Simulation summary

* scandium gallium niobium oxide (ScGaNb₂O₈) [P1̄], (010)-plane biaxial strain: +4.5%: HSE06+BSE binding energy of the lowest direct exciton 0.449 eV, refractive index at 589 nm with excitons 2.377
* iron germanide (Fe₅Ge) [P4/mmm]: AM05 density of states within about 0.2 eV of the Fermi level 0.824 states/eV per atom, spin polarisation near the Fermi level -44.88 %, largest spin moment on one atom 2.527 μB
* zirconium tin platinum sulfide (ZrSnPtS₆) [P3m1], +1% equibiaxial strain in (0001), other strain components zero: r2SCAN+D3(BJ) mean electron effective mass 0.60 electron masses
* CsKNa2Mg4Bi4 [I4mm]: HSE06 hybrid DFT volume 34.5 Å³ per atom